Simulation summary

We ran r2SCAN+rVV10 on In31IrTe16Se32 [Cm] and found that its theoretical density is 5.18 g/cc, its ΔE vs. competing phases is 45 meV per atom and its cohesive energy is 3.24 eV/atom.

When a neutral oxygen monovacancy (VO) in beta-magnesium molybdate [C2/m] is calculated with DFT-r2SCAN, the change in net magnetic moment per vacancy is 0.00 μB.

We ran r2SCAN, from the Fermi surface on GdMnAl4 [Pmma] and found that its average plasma frequency ω_p is 2.70 eV.

We ran r2SCAN+D4 on the (31-2) surface of AsSe2 [C2/m] and found that its ionization energy is 5.35 eV.

We ran DFT-r2SCAN on ordered KBr0.5Cl0.5 [R-3m] and found that its average volume per atom is 33.5 Å^3/atom.

When chalcopyrite silver aluminium telluride is calculated with r2SCAN+rVV10, the theoretical density is 5.35 g/cc, the ΔE vs. competing phases is -35 meV per atom and the cohesive energy is 3.36 eV/atom.

We ran r2SCAN+rVV10 on the (10-12) surface of LaAl2Ge2 [P-3m1] and found that its work function is 4.06 eV.

When the (01-11) Ca7Cu16SnS16 surface [P-3m1] is calculated with DFT-r2SCAN, the surface formation energy is 0.35 J m⁻².